Relaxed structures from a DFT study of As on Ga's site near the interface of Al2O3 on cation-terminated In0.5Ga0.5As(001)

They can include metastable forms and reference structures, such as a clean host or a free molecule. Learned potentials proposed many of the starting structures, and made any amorphous part.

A periodic cell (Al116As97Ga55H4In56O196, charge -1, net moment 1 μB), relaxed in HSE06:
524
Lattice="11.849 11.7451 0 -11.849 11.7451 0 0.4268 0.5867 31.418" pbc="T T T"
In -5.347 5.643 0.014
In -5.338 17.365 0.04
Ga -2.777 3.126 0.069
O -3.988 10.575 0.127
O 7.847 10.572 0.13
In -11.354 11.838 0.081
In 0.479 11.863 0.066
Ga -2.761 14.881 0.102
Ga 2.666 3.291 0.236
Ga 2.662 15.063 0.239
In -0.44 6.61 0.269
In -0.414 18.335 0.276
In -5.709 11.791 0.467
In 6.132 11.794 0.468
Ga -8.922 9.154 0.841
Ga 2.905 9.168 0.844
Ga -2.887 9.263 0.84
Ga 8.954 9.255 0.83
As 4.399 4.716 1.524
As 4.402 16.479 1.524
As -1.587 4.695 1.643
As -4.191 13.533 1.667
As 7.656 13.536 1.657
As -1.58 16.448 1.67
As -4.307 7.441 1.756
As 1.551 7.452 1.816
As -10.148 13.391 1.832
As 1.698 13.403 1.827
As -4.31 19.183 1.761
As 1.562 19.198 1.825
As 10.548 10.749 1.869
As -1.294 10.756 1.878
As -7.408 10.606 2.015
As 4.433 10.607 2.016
In 0.056 3.199 3.104
In 0.06 14.944 3.123
In -5.908 14.99 3.086
In 5.943 14.995 3.077
Ga -2.942 6.047 3.249
Ga 3.116 6.063 3.189
Ga -2.814 12.084 3.235
Ga 9.035 12.085 3.225
Ga 3.119 17.812 3.201
In -5.833 8.94 3.287
In 6.01 8.941 3.285
In 0.093 9.094 3.309
Ga -2.945 17.802 3.264
In 0.09 20.841 3.304
Ga -8.827 12.067 3.408
Ga 3.02 12.073 3.404
As 1.706 4.598 4.622
As -4.196 10.506 4.633
As 7.656 10.504 4.625
As 1.708 16.349 4.636
As -1.512 1.812 4.707
As -4.302 4.594 4.695
As -1.522 7.543 4.676
As 4.36 7.562 4.733
As -7.365 13.519 4.722
As 4.489 13.522 4.718
As -1.516 13.558 4.719
As -4.307 16.341 4.701
As -1.522 19.298 4.683
As 4.362 19.315 4.74
As -10.151 10.51 4.793
As 1.704 10.509 4.794
In 0.127 6.088 6.111
Ga -2.865 9.037 6.139
Ga 8.981 9.045 6.149
In -5.797 11.959 6.135
In 6.063 11.959 6.128
In 0.12 17.841 6.121
In 0.06 0.28 6.16
Ga -2.896 3.191 6.195
Ga 3.055 3.187 6.168
In -5.844 6.103 6.167
In 5.999 6.103 6.175
Ga -8.804 9.049 6.244
Ga 3.053 9.041 6.24
In 0.062 12.022 6.16
Ga -2.906 14.938 6.203
Ga 3.064 14.932 6.169
As 1.689 1.713 7.631
As -1.479 4.648 7.616
As 4.412 4.638 7.646
As 1.682 7.541 7.649
As -4.242 7.589 7.615
As 7.609 7.583 7.622
As -7.406 10.529 7.645
As -1.504 10.501 7.61
As 4.466 10.512 7.634
As 10.341 10.515 7.618
As 7.627 13.42 7.645
As 1.7 13.45 7.626
As -1.493 16.4 7.623
As 4.423 16.384 7.643
As -4.241 13.425 7.65
As 1.672 19.302 7.654
In 0.087 3.161 9.117
Ga -2.84 6.127 9.064
Ga 3.06 6.087 9.126
In -5.837 9.039 9.113
In 0.082 9.03 9.09
In 6.029 9.034 9.129
Ga -2.869 11.94 9.099
Ga -8.802 11.983 9.109
Ga 3.075 11.971 9.084
Ga 8.994 11.958 9.126
In -5.843 14.906 9.11
In 0.089 14.907 9.094
In 6.031 14.907 9.095
Ga 3.061 17.84 9.106
Ga -2.856 17.865 9.094
In 0.064 20.782 9.103
As -4.194 4.655 10.52
As 1.709 10.48 10.535
As -1.481 13.391 10.545
As -4.224 16.388 10.547
As 1.673 4.642 10.585
As 4.457 7.523 10.586
As -1.495 7.561 10.577
As -10.193 10.512 10.56
As -4.239 10.491 10.584
As 7.644 10.477 10.596
As -7.437 13.445 10.581
As 4.45 13.423 10.553
As 10.376 13.409 10.599
As 1.683 16.387 10.554
As -1.496 19.3 10.595
As 4.434 19.287 10.573
Ga -2.832 3.204 12.002
Ga 3.029 3.161 12.042
In -5.75 6.113 12.034
Ga -2.883 9.001 12.044
Ga 3.065 8.999 12
In 0.116 11.922 12.029
In -5.817 11.992 12.046
In 6.073 11.99 12.039
Ga -2.853 14.883 11.971
Ga 3.068 14.909 11.97
Ga 3.006 20.743 11.985
In 0.11 6.12 12.082
In 6.082 6.096 12.103
Ga 8.982 8.992 12.093
In 11.933 11.925 12.132
In 0.116 17.837 12.074
As 4.499 10.413 13.413
As -7.472 10.467 13.386
As 1.718 13.446 13.431
As 4.495 16.333 13.414
As 1.659 1.736 13.54
As -1.467 4.62 13.536
As 4.427 4.61 13.494
As -1.509 10.454 13.485
As -4.227 13.507 13.483
As 7.649 13.533 13.47
As -1.451 16.263 13.46
As -4.201 7.555 13.588
As 1.693 7.606 13.551
As 10.331 10.416 13.591
As -4.132 19.228 13.623
As 1.669 19.341 13.55
Ga 3.13 11.931 14.753
Ga 3.155 17.82 14.829
In -5.893 9.091 14.919
Ga -8.827 11.892 14.862
Ga -2.855 11.989 14.88
Ga 9 12.058 14.92
Ga 3.088 6.092 14.954
In -0.007 8.975 15.046
In 6.078 9.016 14.996
In 0.118 14.835 14.997
In -5.906 14.864 15.016
In 6.014 14.914 15.005
In 0.088 3.192 15.106
Ga -2.811 6.036 15.061
Ga -2.725 17.63 15.059
In -0.078 20.566 15.169
As 1.628 10.675 16.226
As -4.398 10.734 16.293
As 4.577 13.152 16.324
As 1.958 16.234 16.267
As 1.569 22.285 16.323
As 4.528 7.478 16.435
As 7.423 10.833 16.363
As -7.341 13.14 16.367
As 4.466 19.244 16.382
As 1.79 4.656 16.483
As -1.464 13.305 16.468
As 10.405 13.331 16.527
As -4.223 16.214 16.511
As 7.658 16.283 16.535
As -1.427 7.416 16.655
As -1.517 18.954 16.715
Ga 2.932 9.015 17.415
Ga -3.05 9.1 17.459
As 9.273 9.886 17.549
Ga 3.158 14.57 17.626
Ga 2.876 20.653 17.597
Ga -8.776 14.588 17.655
In -5.416 6.47 17.783
In 0.527 17.654 17.83
In -5.276 18.195 17.83
In 0.447 12.258 17.998
Ga -2.97 14.559 17.979
Ga 8.891 14.575 18.013
In -11.443 12.134 18.075
O 1.549 7.981 18.168
O 1.43 19.561 18.226
In 0.534 6.163 18.271
In -5.715 12.115 18.315
O -4.416 8.167 18.396
O 7.24 8.224 18.387
In 6.079 12.178 18.359
O 1.611 2.077 18.605
O 1.625 13.923 18.555
O -3.971 13.246 18.936
O 4.376 15.092 18.941
H -2.205 3.725 19.041
O -8.534 9.868 19.024
O 7.851 13.27 18.957
O -7.519 15.074 18.959
H -2.155 15.435 18.977
O 2.83 10.016 19.087
O -2.975 10.157 19.066
O 8.62 10.313 19.247
O 3.395 6.029 19.53
O 3.447 17.803 19.49
Al 1.395 8.969 19.597
O -7.443 12.458 19.636
O 4.284 12.499 19.605
Al 7.126 9.283 19.713
O 5.699 10.343 19.698
O 0.702 16.482 19.674
O 0.747 4.629 19.757
Al 4.6 4.84 19.782
Al -4.482 9.317 19.763
O -5.871 10.393 19.763
Al 4.627 16.604 19.774
O -5.744 17.542 19.81
O 6.127 17.579 19.78
Al 0.86 20.112 19.753
O -0.275 9.377 19.872
O -0.158 11.817 19.928
O -0.608 21.042 19.88
O 11.666 11.732 20.031
Al 1.165 14.8 20.014
Al 1.177 2.956 20.07
Al -1.589 10.665 20.118
Al 4.012 10.834 20.146
Al 10.141 10.732 20.216
Al -7.643 10.774 20.157
O -0.021 6.981 20.47
Al -7.441 14.003 20.586
Al 4.379 14.034 20.585
O -0.05 18.863 20.681
O -0.352 2.516 20.829
Al -3.793 13.257 20.752
Al 8.03 13.258 20.778
O -0.336 14.317 20.809
O -5.532 13.986 20.912
O 6.285 13.971 20.912
O 2.229 20.091 20.889
Al 3.125 6.815 21.01
O 2.311 8.332 20.967
O 2.605 14.755 21.048
Al 3.153 18.622 20.95
O 2.62 2.94 21.099
O -2.223 12.268 21.108
Al 0.486 5.526 21.236
O -4.582 8.211 21.187
O 7.154 8.256 21.222
O 9.596 12.314 21.154
Al 0.483 17.321 21.201
Al -5.602 6.736 21.334
Al 6.209 6.719 21.35
Al -0.796 8.36 21.338
O -2.227 9.554 21.384
O -7.076 15.785 21.383
O 4.78 15.8 21.37
O -3.239 14.884 21.489
O 8.582 14.883 21.511
Al -0.987 20.21 21.499
O 9.492 9.714 21.563
Al -0.38 12.638 21.6
Al 11.454 12.623 21.672
O -8.579 10.636 21.8
O 3.192 10.658 21.803
Al -1.529 3.3 21.938
O 7.363 11.964 21.942
Al -1.517 15.082 21.927
Al -5.108 15.47 21.905
Al 6.731 15.464 21.912
O 2.155 17.448 21.926
O 2.143 5.67 21.999
O 4.573 6.938 22.003
O -4.438 11.994 21.954
O 4.596 18.731 21.953
O -0.863 4.926 22.225
O -7.498 12.982 22.198
O 4.313 12.986 22.177
O -0.879 16.727 22.19
Al 3.101 4.094 22.436
O -10.565 12.676 22.41
O 1.279 12.729 22.379
Al 3.086 15.888 22.402
O -4.889 17.217 22.37
O 6.955 17.213 22.357
Al 2.163 21.045 22.396
O -1.907 7.417 22.476
Al -3.306 8.575 22.491
O 0.372 9.065 22.537
Al 2.184 9.27 22.475
O -2.057 19.211 22.525
O 0.327 20.888 22.529
Al 8.373 8.633 22.563
Al -5.814 12.885 22.612
Al 5.997 12.87 22.61
Al -2.816 11.536 22.803
Al 8.994 11.481 22.818
Al -8.927 12.12 22.814
Al 2.886 12.144 22.824
O -0.932 11.476 23.007
O 10.878 11.489 23.078
O -0.806 14.128 23.247
O -0.807 2.342 23.252
O -5.269 14.484 23.363
O 6.54 14.471 23.36
Al -1.532 6.045 23.483
Al -1.563 17.82 23.472
O 1.64 3.759 23.621
O 2.905 8.121 23.644
O 1.629 15.549 23.585
O 2.883 19.872 23.567
O 4.179 4.776 23.702
O -3.243 9.992 23.653
O 4.174 16.552 23.671
Al 1.087 2.073 23.801
Al 3.82 6.577 23.806
O -4.205 7.721 23.834
O 8.489 10.012 23.76
Al -0.012 10.251 23.809
Al 1.061 13.861 23.776
Al 3.84 18.357 23.761
O 7.552 7.724 23.9
Al 0.006 22.04 23.852
Al -4.534 6.019 24.034
O -2.954 12.941 23.963
O 8.862 12.927 23.954
O 1.818 10.357 24.07
Al -4.545 17.752 24.053
O 1.831 22.109 24.053
O -2.866 5.207 24.245
O -2.872 16.959 24.248
O -0.068 6.369 24.445
O -5.631 12.249 24.387
O 6.18 12.239 24.386
O -9.018 13.044 24.366
O 2.813 13.067 24.362
O -0.091 18.153 24.419
Al 7.36 13.541 24.588
Al -4.464 13.554 24.595
Al 1.209 5.115 24.735
Al 1.203 16.907 24.705
O 5.302 18.599 24.711
O 5.259 6.814 24.786
Al 10.333 13.436 24.896
Al -1.502 13.476 24.908
Al 2.427 20.732 25.044
Al -3.633 8.976 25.084
Al 2.417 9.002 25.099
O 0.265 1.474 25.238
Al 8.162 8.961 25.16
O -0.793 9.585 25.235
O 0.272 13.254 25.23
Al 5.055 16.449 25.217
O 6.817 16.57 25.234
O 2.649 17.736 25.225
O -0.808 21.337 25.245
O 2.65 5.946 25.267
Al -6.797 16.46 25.255
O -5.027 16.565 25.262
O -5.457 9.587 25.389
O 6.347 9.575 25.459
O -2.341 7.598 25.553
O -2.368 19.346 25.575
Al -3.296 4.163 25.711
Al -0.423 7.788 25.7
Al -3.291 15.921 25.723
Al -0.435 19.554 25.701
O -1.596 3.372 25.794
O -1.586 15.147 25.79
Al -6.421 8.198 25.87
Al 5.399 8.174 25.931
Al -5.73 11.268 25.858
Al 6.092 11.268 25.87
Al -8.123 13.242 25.885
Al 3.712 13.254 25.88
O 7.844 14.29 26.049
O -7.21 14.818 25.972
O 4.63 14.826 25.952
O -3.98 14.293 26.064
O 1.262 8.33 26.214
O 3.734 8.792 26.228
O 1.272 20.09 26.179
O 3.752 20.529 26.168
O 1.049 4.32 26.321
O -2.059 12.282 26.289
O 9.765 12.269 26.291
O 1.053 16.102 26.287
O -7.231 11.848 26.548
O 4.598 11.866 26.557
O -3.221 9.736 26.679
O 8.611 9.723 26.735
Al -1.527 10.537 26.69
Al 10.299 10.533 26.706
Al 0.767 1.073 26.84
Al 0.763 12.832 26.833
O 4.545 5.385 26.935
O 4.544 17.153 26.88
Al 2.635 5.123 27.028
Al -2.453 6.676 27.045
Al 2.639 16.896 26.989
O -0.687 18.348 27.049
Al -0.415 3.677 27.097
O -0.692 6.583 27.05
O -5.256 7.511 27.068
O 6.594 7.489 27.107
O 0.279 11.212 27.055
O -9.427 13.25 27.124
O 2.414 13.275 27.122
Al -0.395 15.448 27.085
Al -2.451 18.425 27.07
O 0.263 22.95 27.064
O -3.124 5.077 27.248
O -4.865 12.083 27.219
O 6.965 12.084 27.227
O -3.106 16.818 27.267
Al -3.355 13.057 27.373
Al 8.475 13.068 27.377
Al 2.616 8.12 27.598
Al 2.631 19.879 27.555
Al -6.98 15.434 27.738
Al 4.859 15.461 27.714
O -0.276 2.081 27.88
O -0.27 13.852 27.868
O 1.938 6.475 27.99
Al -4.189 8.873 28.014
O 1.949 18.242 27.957
Al 5.617 6.347 28.143
Al 7.661 8.849 28.068
Al 5.611 18.12 28.105
O 3.116 3.827 28.216
O -0.996 9.487 28.207
O 3.112 15.606 28.189
O -0.992 21.208 28.208
Al 0.277 6.218 28.444
O 4.187 7.591 28.402
O -5.755 9.739 28.44
Al -6.406 12.143 28.355
Al 5.433 12.185 28.361
Al 0.297 17.984 28.435
O 4.193 19.354 28.372
O -2.966 7.496 28.451
O 6.114 9.708 28.506
O -6.919 13.866 28.474
O 4.921 13.901 28.47
O -3.035 14.443 28.534
O 8.734 14.454 28.522
O -5.565 16.376 28.48
O 6.258 16.411 28.46
O -2.959 19.221 28.494
Al 0.392 10.45 28.609
Al 0.401 22.165 28.6
O -0.085 4.508 28.692
O 1.986 9.564 28.679
Al -3.824 15.987 28.728
Al 7.992 16.005 28.711
O -0.064 16.274 28.678
O 1.999 21.299 28.659
O -2.593 12.092 28.84
O 9.252 12.098 28.85
Al -8.748 13.718 28.759
Al 3.093 13.75 28.752
O -8.107 11.923 29.145
O 3.737 11.947 29.149
Al 10.634 13.115 29.244
Al -1.256 13.18 29.224
Al -1.835 8.499 29.443
Al -6.629 8.592 29.409
Al 5.209 8.569 29.446
O -3.379 9.535 29.494
O 8.497 9.533 29.524
Al -1.819 20.235 29.464
O -5.665 7.132 29.742
O -0.39 7.205 29.673
Al -8.794 10.49 29.749
O -0.069 11.802 29.714
O -0.362 18.954 29.68
O -0.054 23.499 29.728
O 6.17 7.103 29.778
Al 3.053 10.51 29.752
Al -3.765 11.183 29.779
Al 8.071 11.18 29.779
O -5.316 12.058 29.84
O 6.526 12.072 29.84
O 1.729 2.127 29.914
O 1.734 13.909 29.914
Al 0.645 3.531 30.017
Al 0.648 15.307 30.018
O -3.549 4.766 30.437
O -3.534 16.497 30.453
O -0.958 2.672 30.553
O -7.648 9.391 30.569
O 4.183 9.397 30.579
O -0.951 14.451 30.56
H -7.711 14.974 30.686
H 4.129 15.013 30.677
O 1.497 4.628 31.076
O 1.493 16.409 31.079
O -1.404 8.798 31.176
O -9.686 10.772 31.235
O 2.156 10.799 31.235
O -1.392 20.523 31.197
